We ran GGA-PBEsol on a single Ru adatom on monolayer WS2 under 3% of biaxial tension (remark: the same calculation in r2SCAN+rVV10 missed its lab check on barriers) and found that its hopping diffusion barrier in the easiest direction is 1.060 eV.

When a single Co atom adsorbed on the Ru(0001) surface at 1/4 ML O coverage is calculated with GGA-PBEsol (remark: not checked against measurements; functionals disagree on its spin; the added element's arrangement is assumed), the hopping diffusion barrier in the easiest direction is 0.389 eV.

When a single F adatom on Al(110) is calculated with r2SCAN+rVV10 in VASP (remark: this method missed its lab check on barriers), the hopping diffusion barrier in the easiest direction is 0.244 eV.

When one adsorbed Rh atom on an Au(111) substrate is calculated with r2SCAN+rVV10 (remark: this method missed its lab check on barriers; functionals disagree on its spin), the hopping diffusion barrier in the easiest direction is 0.106 eV.